At the r2SCAN level, the Pd$_{6}$Ca$_{2}$As$_{3}$ (10$\bar{1}$0) surface (No. 189) (18.9 Å thick layer) shows a mean distance to the nearest neighbour of 2.549 Å, a distance between the film's outermost nuclei of 17.63 Å and a shortest distance between two atoms of 2.439 Å.

According to PBEsol, a (101) surface slab of ZnAg$_{4}$Ca$_{5}$ (roughly 7 Å in thickness, a {510} face of the cubic parent, outermost silver substituted with lithium) has a mean distance to the nearest neighbour of 2.985 Å, a height between the outermost atoms of 7.641 Å and a distance from a replaced site to the nearest atom of the rest of the film of 3.455 Å.

At the HSE06 level, the ordered Mg$_{0.25}$Cd$_{0.75}$S$_{0.5}$Te$_{0.5}$ (010) surface (No. 8) (8.7 Å thick layer) shows a mean distance to the nearest neighbour of 2.543 Å, a distance between the film's outermost nuclei of 7.431 Å and a shortest distance between two atoms of 2.381 Å.

At the r2SCAN level, the Zn$_{3}$LaSi (100) surface (No. 107) (6.2 Å thick layer) shows a mean distance to the nearest neighbour of 2.604 Å, a distance between the film's outermost nuclei of 4.537 Å and a shortest distance between two atoms of 2.396 Å.

According to r2SCAN, the In$_{2}$Ni$_{9}$La (100) surface (No. 127) (8.2 Å thick layer) has a mean distance to the nearest neighbour of 2.465 Å, a distance between the film's outermost nuclei of 6.705 Å and a shortest distance between two atoms of 2.335 Å.

According to r2SCAN, the ZrHf$_{2}$C$_{2}$N (11$\bar{2}$0) surface (No. 164) (8.1 Å thick layer) has a mean distance to the nearest neighbour of 2.204 Å, a distance between the film's outermost nuclei of 6.491 Å and a shortest distance between two atoms of 2.154 Å.

According to r2SCAN, the Al$_{4}$Au$_{3}$Ca$_{2}$Si$_{2}$ (110) surface (No. 65) (4.1 Å thick layer) has a mean distance to the nearest neighbour of 2.533 Å, a distance between the film's outermost nuclei of 3.038 Å and a shortest distance between two atoms of 2.291 Å.

According to r2SCAN, a (001)-oriented surface of copper(II) hexafluorozirconate (CuZrF$_{6}$) (No. 12) (12.4 Å thick layer) has a mean distance to the nearest neighbour of 1.927 Å, a distance between the film's outermost nuclei of 12.10 Å and a shortest distance between two atoms of 1.895 Å.

According to r2SCAN, the WRuO$_{5}$ (100) surface (No. 51) (7.7 Å thick layer) has a mean distance to the nearest neighbour of 1.837 Å, a distance between the film's outermost nuclei of 6.401 Å and a shortest distance between two atoms of 1.724 Å.

At the r2SCAN level, the AlAu$_{2}$ (001) surface (No. 62) (17.7 Å thick layer) shows a mean distance to the nearest neighbour of 2.638 Å, a distance between the film's outermost nuclei of 16.59 Å and a shortest distance between two atoms of 2.591 Å.

According to r2SCAN, the Al$_{5}$Cu$_{4}$Co (100) surface (No. 12) (15.0 Å thick layer) has a mean distance to the nearest neighbour of 2.408 Å, a distance between the film's outermost nuclei of 14.53 Å and a shortest distance between two atoms of 2.298 Å.

According to r2SCAN, the Cu$_{4}$Ag$_{5}$ (110) surface (No. 139) (8.0 Å thick layer) has a mean distance to the nearest neighbour of 2.607 Å, a distance between the film's outermost nuclei of 6.169 Å and a shortest distance between two atoms of 2.376 Å.

At the r2SCAN level, the NiPt$_{5}$GeSi$_{2}$ (010) surface (No. 38) (5.8 Å thick layer) shows a mean distance to the nearest neighbour of 2.334 Å, a distance between the film's outermost nuclei of 4.151 Å and a shortest distance between two atoms of 2.282 Å.

According to r2SCAN, the (11-20) surface of In4GaAsSb4 (R3m) (9.0 Å film) has a mean distance to the nearest neighbour of 2.714 Å, a distance between the film's outermost nuclei of 7.678 Å and a shortest distance between two atoms of 2.619 Å.

At the r2SCAN level, the Zr$_{3}$CAs (110) surface (No. 63) (13.3 Å thick layer) shows a mean distance to the nearest neighbour of 2.345 Å, a distance between the film's outermost nuclei of 12.18 Å and a shortest distance between two atoms of 2.109 Å.

According to PBEsol, the Pd$_{3}$CrTi$_{4}$ (110) surface (No. 123) (4.1 Å thick layer) has a mean distance to the nearest neighbour of 2.505 Å, a distance between the film's outermost nuclei of 2.317 Å and a shortest distance between two atoms of 2.352 Å.